Computed values

Cs2NaBiCl6 [Fm-3m] was studied in B3LYP, where its ΔHf equals -1.8 eV per atom.

K3Cu3Th2S7 [Cmcm] was studied in r2SCAN, corrected for spin-orbit coupling, where its ΔHf equals -1.5 eV per atom.

beta-cadmium tellurite was studied in PBE+D3, where its ΔHf equals -1.1 eV per atom. In the lab, CdTeO3 (amorphous) shows a formation enthalpy of -618 kJ/mol.

cubic potassium trifluorocobaltate(II) was studied in PBE+U, where its ΔHf equals -2.7 eV per atom.

Within optB88-vdW, barium manganese trioxide (BaMnO3) [P6_3mc, hexagonal] is found to have a ΔHf of -2.6 eV per atom.

Within PBE0, Zn2Mo3O8 [P6_3mc, hexagonal] is found to have a ΔHf of -1.9 eV per atom.

Within BLYP, NaCl-type thorium(IV) carbide is found to have a ΔHf of -0.4 eV per atom. As measured, ThC (Fm-3m) has a formation enthalpy of -29.6 kcal/mol (298.15 K, combustion calorimetry).

Within DFT (PBE), sodium indate (NaInO2) [R-3m, rhombohedral] is found to have a ΔHf of -1.6 eV per atom.

Within DFT-LDA, Re2Al [I4/mmm, tetragonal] is found to have a ΔHf of -0.3 eV per atom.

HoNiSb [F-43m, cubic] was studied in r2SCAN+D3, where its ΔHf equals -1.0 eV per atom.

CuSiO3·H2O [R-3, rhombohedral] was studied in RPBE, where its ΔHf equals -1.4 eV per atom. Experiment gives it a formation enthalpy of -324.8 kcal/mol for CuSiO3(H2O) (dioptase).

CsCdInTe3 [C2/c] was studied in SCAN, where its ΔHf equals -0.7 eV per atom.